crystal	space group	system	functional	largest lasting magnetic moment of any d shell in the paramagnetic regime [Bohr magnetons]	max. d-shell μ_inst [Bohr magnetons]	quasiparticle mass renormalization
Ta3Mo2Rh	P4/mmm	-	PBEsol+DMFT	0.071	1.697	1.069
W2CoPt	Pmmm	on the lattice of W2IrPt	PBEsol+DMFT	0.459	1.543	1.521
Ti₂WB₂	P4/mbm	-	PBEsol+DMFT	0.092	1.555	1.055
Sr3MnN3	P63/m	+1% biaxial strain in the (0001) plane	PBEsol+DMFT	1.726	2.304	3.028